crystal & symmetry & case & method & electronic DOS in a window of about ±0.2 eV centered on the Fermi energy [states/eV per atom] \\
\hline
trigonal HfSTe & #156 & 2D slab, 1-layer & DFT (LDA) & 0.250 \\